Calculated properties

Compound	Space group	Case	Theory	Remark	Result	lab value
NiTi$_7$(CO$_3$)$_{16}$(100) slab	P$\bar{1}$	spin polarisation off	r2SCAN	perhaps lowered by a distortion	surface energy γ 0.7 J m-2	-
Sc$_3$Zr$_2$N$_4$	R$\bar{3}$m	-	r2SCAN	-	Wulff shape elongation 1; flatness of the Wulff construction 1.18; area fraction of the dominant facet family in the Wulff shape 76 %; weighted surface energy of the Wulff shape 1.47 J m-2; formation energy ΔE$_f$ for a 5 nm crystallite -1.695 eV atom⁻¹	-
A-type Pr$_2$O$_3$	-	-	r2SCAN	-	formation energy -3.6 eV atom⁻¹	formation enthalpy -432.5 kcal/mol (hexagonal, 298 K)
Cu$_3$Ge(211) slab	Pm$\bar{3}$m	-	r2SCAN	-	surface energy γ 1.2 J m-2	-
K2Cu2ZrS4	C2/m	-	r2SCAN	-	density ρ 3.79 g cm⁻³; E$_{compound}$ − E$_{competing}$ phases -10 meV/atom; cohesive energy (E$_{coh}$) 4.29 eV atom⁻¹	-
Y$_{12}$In$_{11}$SbS$_{36}$	Pm	-	HSE06+D3	-	calculated energy band gap 2.1 eV	-
Nb$_2$Ru$_3$Ge$_2$(11$\bar{2}$0) slab	R3m	-	the study of adsorption in HSE06+D4 (starting from r2SCAN's structures)	-	CO adsorption energy (HSE06+D4) -2.85 eV	-
perovskite KTaO$_3$	-	-	LDA	-	hydrogenic donor binding energy 0.3 meV; orbit radius of a donor electron in the hydrogenic model 120.4 Å; ε$_{static}$ (point-charge screening) 190.9	-
A-type Y$_2$O$_3$	-	-	derived from HSE06, and from the study of self-trapping (r2SCAN, with the carrier's self-interaction removed), with any spin-orbit correction	-	calculated band gap (including any spin-orbit correction) minus the self-trapped electron level depth 4.39 eV	-
Pb$_2$Ti$_3$O$_8$	C2/m	-	r2SCAN+rVV10 (on a learned potential's structures, which DFT didn't relax again where its forces were small, with any size correction from that potential's own relaxations)	-	activation barrier for oxygen vacancy migration in three dimensions 2.02 eV	-
AcCdIn2	Pnma	-	r2SCAN	-	mean E$_{vac}$ for a set of vacancies 1.26 eV	-
HfAsTe	Immm	-	r2SCAN, harmonic	-	r2SCAN wavenumber of the lowest Γ-point optical phonon (negative when imaginary) 96 cm^-1; frequency of the top phonon branch at Γ at the r2SCAN level, ignoring LO-TO splitting 189 cm^-1; r2SCAN minimum phonon frequency ω$_{min}$ over cell-doubling modes (< 0 if imaginary) 58 cm^-1; largest-magnitude imaginary frequency in the r2SCAN phonon spectrum (shown as negative, 0 if none) 0 cm^-1; maximum phonon wavenumber at the r2SCAN level 213 cm^-1; ⟨ω$_{ph}$⟩ (r2SCAN) 140 cm^-1	-
InTe-I	-	-	r2SCAN	-	net magnetic moment μ 0.0 μ_B/atom	-
CuCd$_2$GaSe$_4$	I$\bar{4}$2m	-	HSE06 with spin-orbit coupling where it matters, averaged at 300 K, over all directions	-	HSE06 mean hole effective mass m$_h$* 0.94 m₀	-
BaLaCuSe$_3$	Pnma	-	r2SCAN+rVV10	-	incompressibility 59 GPa	-
Ba$_3$SbN(001) slab	Pnma	-	r2SCAN	-	surface energy γ 0.4 J m-2	-
Th$_2$OsSi$_2$	C2/m	-	r2SCAN+rVV10	-	rigidity modulus 54 GPa; Young's modulus (Y) 139 GPa	-
A15 Mo$_3$Ir	-	-	r2SCAN	-	formation energy -0.1 eV atom⁻¹	-
Pd$_5$SnSi(001) slab	P4/mmm	-	r2SCAN	on the Pd side of (001), with the saddle 0.48 eV below the gas	kinetic barrier to dissociative adsorption of H$_2$S gas with the r2SCAN meta-GGA 0.00 eV	-
GaAlTe3	Cc	-	r2SCAN+rVV10	-	rigidity modulus 19 GPa; Young's modulus (Y) 48 GPa	-
Fe$_5$Sn	Cmmm	-	r2SCAN	-	net magnetic moment μ 2.2 μ_B/atom	-
Np$_3$Si$_5$	P$\bar{6}$2m	-	r2SCAN	-	formation energy -0.5 eV atom⁻¹	-
LiPd$_6$Pb	Fm$\bar{3}$m	-	r2SCAN	-	rigidity modulus 31 GPa; Young's modulus (Y) 87 GPa	-
ErTiGe	P4/nmm	-	r2SCAN	-	formation energy -0.8 eV atom⁻¹	-
Co$_{14}$Al	P4$_2$/mnm	-	r2SCAN	-	net magnetic moment μ 1.7 μ_B/atom	-
Ba$_3$InN	C2/m	-	r2SCAN	-	maximum on-site magnetic moment 0.55 Bohr magnetons; magnetization 0.00 T; abs((N_↑ − N_↓)/(N_↑ + N_↓)) at E$_F$ 0.00 %; ferromagnetic stabilization energy relative to the lowest competing magnetic order -50 meV per magnetic atom	-
LaSm$_3$O$_6$	Cm	-	r2SCAN	-	formation energy -3.7 eV atom⁻¹	-
Fe6CoGe	R3m	(11-20) surface	r2SCAN	-	surface energy γ 2.2 J m-2	-
zinc-blende AlAs	-	-	the study of doping limits (r2SCAN, against HSE06's band edges)	-	n-type dopability limit below the conduction-band minimum (CBM) -0.57 eV; VBM-referenced Fermi energy at the hole-doping limit -0.33 eV; higher of the two doping limits, each measured into the gap from its band edge -0.33 eV	-
ZrMoN	P4/nmm	-	PBEsol	-	weighted surface energy of the Wulff shape 1.94 J m-2; area fraction of the dominant facet family in the Wulff shape 55 %; flatness of the Wulff construction 1.359; Wulff shape elongation 1; sphericity Ψ of the equilibrium particle shape 0.81; formation energy ΔE$_f$ for a 5 nm crystallite -1.026 eV atom⁻¹	-
La$_2$SiO$_4$Se	Pbcm	-	an optimally tuned hybrid (PBE-based)	-	tuned fraction of short-range exact exchange 36.1 %; quadratic spread of the Wannier function used to tune the functional 2.68 Å²	-
LaAsTe	Pnma	temperature: 300	r2SCAN	-	largest principal value of the r2SCAN BTE lattice thermal conductivity tensor at room temperature 5.51 W/(m·K); direction-averaged phonon thermal conductivity of the isotopically pure crystal at room temperature from the Boltzmann transport equation with r2SCAN 4.04 W/(m·K); 4-phonon to total scattering rate ratio for heat-carrying modes (phonon BTE, r2SCAN, 300 K) 5.7 %; phonon mean free path at 50% cumulative lattice thermal conductivity at room temperature (BTE, r2SCAN) 27.3 nm; aa component of the lattice thermal conductivity tensor at room temperature (BTE with r2SCAN force constants) 3.65 W/(m·K); lattice contribution to the thermal conductivity along b at room temperature (Boltzmann transport, r2SCAN meta-GGA) 5.51 W/(m·K)	-